Calculations on a nanosheet of monoclinic SbSeO (space group C2) (1 layer) with r2SCAN+D3(BJ) yield an E_f of -0.66 eV atom⁻¹. Calculations on monoclinic Ni5Ge (space group C2/m) with PET-OMat-S (machine-learned potential) yield an E_f of -0.16 eV atom⁻¹. With DFT-PBEsol, we obtain for monoclinic Pd2NiCo4Fe (space group Cm) an E_f of 0.08 eV atom⁻¹. With DFT-HSE06, we obtain for orthorhombic ordered Cs2PbCl2I1.5Br0.5 (space group Amm2) an E_f of -1.60 eV atom⁻¹. Calculations on rhombohedral Ga2RuCa (space group R-3m) with PET-MAD-S 1.6 (machine-learned potential) yield an E_f of -0.42 eV atom⁻¹. Calculations on monoclinic Mg2SbAsTe4Br2 (space group Cm) with AM05 yield an E_f of -0.61 eV atom⁻¹. Calculations on Hf3Ti9Ga4N2 (space group Fmmm) with PET-OMAD-S (machine-learned potential) yield an E_f of -0.71 eV atom⁻¹. Calculations on tetragonal Ga2Nb2Hf (space group P4/mbm) with DFT-HSE06 (remark: doubtful: it includes the strain energy of another functional's geometry) yield an E_f of -0.49 eV atom⁻¹. Calculations on trigonal Mg5CaP4 (space group P-3m1) with PET-MAD-S 1.6+D3(BJ) (machine-learned potential) yield an E_f of -0.98 eV atom⁻¹. Calculations on K2HfHF5 (space group Amm2) with rSCAN (remark: doubtful: it includes the strain energy of another functional's geometry) yield an E_f of -3.12 eV atom⁻¹. With DFT-PBEsol, we obtain for orthorhombic Zn2PdCaGe (space group Imm2) an E_f of -0.47 eV atom⁻¹. Calculations on Ti2Sn (space group Cmcm) with r2SCAN+D3(BJ) yield an E_f of -0.38 eV atom⁻¹. With DFT-HSE06, we obtain for Ta3Nb4Rh (space group P4/mmm) (remark: doubtful: it includes the strain energy of another functional's geometry) an E_f of -0.16 eV atom⁻¹. Calculations on cubic In2Rh (space group Fm-3m) with DFT-PBEsol yield an E_f of -0.31 eV atom⁻¹. With DFT-PBEsol, we obtain for monoclinic AlTaO4 (aluminum orthotantalate) (space group P2/c) an E_f of -3.03 eV atom⁻¹. With GAM, we obtain for Rb2NiH4 (space group I4/mmm) an E_f of -0.05 eV atom⁻¹.